Computed values

formula  method  remark  terrace diffusion hop rate per path at 400 °C [s⁻¹]
isolated Bi adatom on Au(111) at an A step (square microfacet)  transition-state theory on r2SCAN+rVV10  this method missed its lab check on barriers; only a scale, as the barrier is under 3 kT  1.3e+11